First-principles data

With DFT-r2SCAN, we obtain for ZnSbAsO6 in P-31c, No. 163 a shear modulus of 67.2 GPa, a Young's modulus of 176 GPa, a Poisson ratio of 0.31, a density of 6.14 g/cm³, a hydrostatic bulk modulus of 144 GPa and a universal anisotropy index of 1.1.
Calculations on Au3Mn in Pmmn, No. 59 with DFT-r2SCAN yield a shear modulus of 31.1 GPa, a Young's modulus of 86.7 GPa, a Poisson ratio of 0.39, a density of 15.8 g/cm³, a hydrostatic bulk modulus of 136 GPa and a universal anisotropy index of 0.32.
Calculations on Aurivillius-phase strontium bismuth tantalate in Cmc21, No. 36 with DFT-r2SCAN yield a shear modulus of 68.9 GPa, a Young's modulus of 163 GPa, a Poisson ratio of 0.19, a density of 8.66 g/cm³, a hydrostatic bulk modulus of 82.6 GPa and a universal anisotropy index of 0.32. When it is measured, the density is 8.785 g/cm³ (orthorhombic layered perovskite, theoretical density from lattice constants).
Calculations on BiScO4 in P2/c with DFT-r2SCAN yield a shear modulus of 68.9 GPa, a Young's modulus of 180 GPa, a Poisson ratio of 0.30, a density of 6.97 g/cm³, a hydrostatic bulk modulus of 150 GPa and a universal anisotropy index of 0.64.
Calculations on RhCu11 in C2/m with DFT-r2SCAN yield a shear modulus of 54.8 GPa, a Young's modulus of 149 GPa, a Poisson ratio of 0.36, a density of 9.50 g/cm³, a hydrostatic bulk modulus of 171 GPa and a universal anisotropy index of 2.3.
Calculations on Pd5Ta in C2/m, No. 12 with DFT-r2SCAN yield a shear modulus of 69.8 GPa, a Young's modulus of 189 GPa, a Poisson ratio of 0.35, a density of 13.1 g/cm³, a hydrostatic bulk modulus of 212 GPa and a universal anisotropy index of 1.5.
Calculations on InRuLa2C in P4/mmm, No. 123 with DFT-r2SCAN yield a shear modulus of 37.9 GPa, a Young's modulus of 99.8 GPa, a Poisson ratio of 0.32, a density of 7.23 g/cm³, a hydrostatic bulk modulus of 87.3 GPa and a universal anisotropy index of 3.9.
With DFT-r2SCAN, we obtain for Zn3RuCa2 in R-3m, No. 166 a shear modulus of 32.7 GPa, a Young's modulus of 85.9 GPa, a Poisson ratio of 0.31, a density of 5.62 g/cm³, a hydrostatic bulk modulus of 75.5 GPa and a universal anisotropy index of 0.68.
With r2SCAN+U, we obtain for brownmillerite Fe2Sr2O5 in Pbcm, No. 57 a shear modulus of 57.1 GPa, a Young's modulus of 149 GPa, a Poisson ratio of 0.31, a density of 4.98 g/cm³, a hydrostatic bulk modulus of 128 GPa and a universal anisotropy index of 0.24.
With r2SCAN+rVV10, we obtain for K2GeAs2 in Ibam, No. 72 a shear modulus of 10.6 GPa, a Young's modulus of 27.7 GPa, a Poisson ratio of 0.31, a density of 3.31 g/cm³, a hydrostatic bulk modulus of 24.1 GPa and a universal anisotropy index of 3.7.
Calculations on Zr5S8 in C2/m, No. 12 with DFT-r2SCAN yield a shear modulus of 41.5 GPa, a Young's modulus of 104 GPa, a Poisson ratio of 0.25, a density of 4.20 g/cm³, a hydrostatic bulk modulus of 68.9 GPa and a universal anisotropy index of 0.17.
With DFT-r2SCAN, we obtain for Pt6Pd5Nb in Immm, No. 71 a shear modulus of 74.1 GPa, a Young's modulus of 201 GPa, a Poisson ratio of 0.36, a density of 16.3 g/cm³, a hydrostatic bulk modulus of 232 GPa and a universal anisotropy index of 0.82.
Calculations on ZnAl2S4 in I-42m with DFT-r2SCAN yield a shear modulus of 31.4 GPa, a Young's modulus of 78.7 GPa, a Poisson ratio of 0.25, a density of 2.84 g/cm³, a hydrostatic bulk modulus of 52.9 GPa and a universal anisotropy index of 1.2. In experiments on ZnAl2S4 (P63mc), the density is 2.6 g/cm³.
With DFT-r2SCAN, we obtain for Li6AsS5I in Cc, No. 9 a shear modulus of 15.6 GPa, a Young's modulus of 39.3 GPa, a Poisson ratio of 0.26, a density of 2.50 g/cm³, a hydrostatic bulk modulus of 27.6 GPa and a universal anisotropy index of 0.04.
Calculations on Al4GaAu2La in P4/nmm, No. 129 with DFT-r2SCAN yield a shear modulus of 57.8 GPa, a Young's modulus of 146 GPa, a Poisson ratio of 0.26, a density of 7.52 g/cm³, a hydrostatic bulk modulus of 102 GPa and a universal anisotropy index of 0.20.
Calculations on SrMgCu2Zn2 in P-3m1 with DFT-r2SCAN yield a shear modulus of 29.7 GPa, a Young's modulus of 76.1 GPa, a Poisson ratio of 0.28, a density of 5.29 g/cm³, a hydrostatic bulk modulus of 56.7 GPa and a universal anisotropy index of 0.71.
With r2SCAN+rVV10, we obtain for Sn2GeTe3 in P-3m1, No. 164 a shear modulus of 36.5 GPa, a Young's modulus of 88.0 GPa, a Poisson ratio of 0.21, a density of 6.46 g/cm³, a hydrostatic bulk modulus of 49.7 GPa and a universal anisotropy index of 2.0.
Calculations on BaPd3Si2 in C2/m with DFT-r2SCAN yield a shear modulus of 32.9 GPa, a Young's modulus of 88.6 GPa, a Poisson ratio of 0.35, a density of 7.44 g/cm³, a hydrostatic bulk modulus of 97.0 GPa and a universal anisotropy index of 1.6.
Calculations on Sc2BaO4 in C2/c, No. 15 with DFT-r2SCAN yield a shear modulus of 65.9 GPa, a Young's modulus of 169 GPa, a Poisson ratio of 0.28, a density of 4.94 g/cm³, a hydrostatic bulk modulus of 128 GPa and a universal anisotropy index of 0.59.
Calculations on Mn12Sm2P7 in P-6, No. 174 with DFT-r2SCAN yield a shear modulus of 74.9 GPa, a Young's modulus of 175 GPa, a Poisson ratio of 0.17, a density of 6.44 g/cm³, a hydrostatic bulk modulus of 88.7 GPa and a universal anisotropy index of 0.05.
With DFT-r2SCAN, we obtain for PdNi2CoSc4 in R-3m, No. 166 a shear modulus of 52.2 GPa, a Young's modulus of 135 GPa, a Poisson ratio of 0.30, a density of 5.91 g/cm³, a hydrostatic bulk modulus of 111 GPa and a universal anisotropy index of 0.00.
Calculations on CoGa3 in P42/mnm with DFT-r2SCAN yield a shear modulus of 70.6 GPa, a Young's modulus of 175 GPa, a Poisson ratio of 0.24, a density of 7.28 g/cm³, a hydrostatic bulk modulus of 112 GPa and a universal anisotropy index of 0.20.
Calculations on Al2CoTa3N in Fd-3m, No. 227 with DFT-r2SCAN yield a shear modulus of 156 GPa, a Young's modulus of 381 GPa, a Poisson ratio of 0.22, a density of 11.8 g/cm³, a hydrostatic bulk modulus of 228 GPa and a universal anisotropy index of 0.00.
Calculations on OsU2C2 in I4/mmm, No. 139 with DFT-r2SCAN yield a shear modulus of 60.2 GPa, a Young's modulus of 163 GPa, a Poisson ratio of 0.36, a density of 15.2 g/cm³, a hydrostatic bulk modulus of 189 GPa and a universal anisotropy index of 1.7.
Calculations on GaLiGe in P63mc, No. 186 with DFT-r2SCAN yield a shear modulus of 47.9 GPa, a Young's modulus of 114 GPa, a Poisson ratio of 0.19, a density of 4.85 g/cm³, a hydrostatic bulk modulus of 60.5 GPa and a universal anisotropy index of 0.12. Experiment gives it a density of 4.84 g/cm³ (hexagonal, from lattice constants).
With DFT-r2SCAN, we obtain for SnGa4Au3Ca2 in P-4m2, No. 115 a shear modulus of 21.8 GPa, a Young's modulus of 59.7 GPa, a Poisson ratio of 0.37, a density of 8.50 g/cm³, a hydrostatic bulk modulus of 76.2 GPa and a universal anisotropy index of 0.21.
Calculations on ZnBi4O9 in P2/c, No. 13 with DFT-r2SCAN yield a shear modulus of 37.9 GPa, a Young's modulus of 99.3 GPa, a Poisson ratio of 0.31, a density of 8.61 g/cm³, a hydrostatic bulk modulus of 83.8 GPa and a universal anisotropy index of 0.22.
With DFT-r2SCAN, we obtain for Zn6Sc2Y in P6/mmm, No. 191 a shear modulus of 52.8 GPa, a Young's modulus of 130 GPa, a Poisson ratio of 0.23, a density of 5.83 g/cm³, a hydrostatic bulk modulus of 78.3 GPa and a universal anisotropy index of 0.39.
With DFT-r2SCAN, we obtain for BiPd12Mn3 in P4/mmm, No. 123 a shear modulus of 52.8 GPa, a Young's modulus of 142 GPa, a Poisson ratio of 0.35, a density of 11.1 g/cm³, a hydrostatic bulk modulus of 157 GPa and a universal anisotropy index of 0.79.
Calculations on Ga4IrSc5 in P4/mmm, No. 123 with DFT-r2SCAN yield a shear modulus of 27.9 GPa, a Young's modulus of 76.3 GPa, a Poisson ratio of 0.37, a density of 6.34 g/cm³, a hydrostatic bulk modulus of 94.6 GPa and a universal anisotropy index of 29.
Calculations on CsRbTl2Br8 in I-4 with r2SCAN+rVV10 yield a shear modulus of 3.5 GPa, a Young's modulus of 9.7 GPa, a Poisson ratio of 0.37, a density of 4.51 g/cm³, a hydrostatic bulk modulus of 12.7 GPa and a universal anisotropy index of 3.3.
Calculations on MgAl2(AsO4)2(OH)2·8H2O in P-1 with DFT-r2SCAN yield a shear modulus of 32.4 GPa, a Young's modulus of 81.8 GPa, a Poisson ratio of 0.26, a density of 2.55 g/cm³, a hydrostatic bulk modulus of 55.0 GPa and a universal anisotropy index of 0.74. As measured, it has a density of 2.46 g/cm³ (maghrebite, triclinic, X-ray density from cell).